LiRhS2 in P-3m1, No. 164
functional: r2SCANh
net magnetic moment μ: 0.00 μ_B/atom

CdZn4S5 in I-4, No. 82
functional: r2SCAN
net magnetic moment μ: 0.00 μ_B/atom